Computed values

Compound; Symmetry; Case; Method; Work function φ [eV]
L10 NiPd(110) surface; -; t_film = 5.8 Å; PBE; 4.90
HfTaC2(11-20) surface; R-3m; t_film = 8.0 Å; PBE; 3.41
TaNiAl2; I-4m2; (100) surface, 5.7 Å film; PBE; 4.30
hexagonal PrH3O3(0001) surface; -; t_film = 3.7 Å; PBE; 2.43